DFT results

| crystal | symmetry | case | method | remark | E_surf [J/m2] |
|---|---|---|---|---|---|
| Ca3PdIn3Ge2 | P-62m | (10-10) surface, 18.9 Å film | HSE06 | doubtful: it includes the strain energy of another functional's geometry | 0.93 |
| Zr3Pd2Al | P4/mmm | (110) surface, 8.5 Å film | r2SCAN | doubtful: it includes the strain energy of another functional's geometry | 1.60 |
| CdHgSSe | P3m1 | (11-20) surface plane, 8.5 Å slab | LAK | doubtful: it includes the strain energy of another functional's geometry | 0.29 |
| La2PdGa | P4/mmm | (110) surface plane, 5.1 Å slab | r2SCAN | - | 0.79 |
| Ta2AuAl | P4/mmm | (110) surface plane, 4.0 Å slab | HSE06 | doubtful: it includes the strain energy of another functional's geometry | 2.04 |
| TiTa2Nb2 | C2/m | (100) surface plane, 20.0 Å slab | PBEsol | - | 2.87 |
| Li2PbO3 | C2/c | (010) surface, 13.9 Å film | MACE-MPA-0 (machine-learned potential) | - | 1.37 |
| Rb2PdF6 | Fm-3m | (111) surface plane, 14.8 Å slab | r2SCAN+D3(BJ)-ATM | - | 0.19 |